{"formula": "Mn3Nb6O11", "sg": "P-3m1", "xc": "GGA-PBE", "theoretical direct band gap [eV]": 0.60}
{"formula": "cubic Ra2AuAs", "sg": "No. 225", "xc": "r²SCAN", "theoretical VBM–CBM gap [eV]": 0.94}
{"formula": "tetragonal Mg2CrPt3", "sg": "No. 123", "xc": "r²SCAN", "crystal density [g/cm³]": 12.52, "cohesive energy E_c [eV atom⁻¹]": 4.71, "N(E_F) [per eV per atom]": 0.55}
{"formula": "Ba2AuSbO3", "sg": "P3m1", "xc": "r²SCAN+rVV10", "net magnetic moment μ [μB/atom]": 0.00}
{"formula": "monoclinic BaTeO3", "sg": "No. 11", "xc": "r²SCAN+rVV10", "net magnetic moment μ [μB/atom]": 0.00}
{"formula": "orthorhombic MgFe2O4", "sg": "No. 63", "observed": "MgFe2O4 (Fd-3m): formation enthalpy = -1438 kJ/mol (298 K)", "xc": "r²SCAN+rVV10", "E_f [eV atom⁻¹]": -2.01}
{"formula": "Bi2InS4Cl", "sg": "C2/m", "xc": "r²SCAN+rVV10", "theoretical VBM–CBM gap [eV]": 1.93}
{"formula": "RuAl2", "sg": "I4/mmm", "xc": "r²SCAN", "net magnetic moment μ [μB/atom]": 0.00}